We ran GGA-PBEsol on a vacancy–tungsten defect pair (V(Ta)–W(Ta)) in θ-TaN (in the lowest form on its migration path) (remark: not checked against measurements) and found that its local magnetic moment on the solute atom is 0.0 μ_B and its ΔM_tot (defective minus pristine cell) is 0.0 μ_B.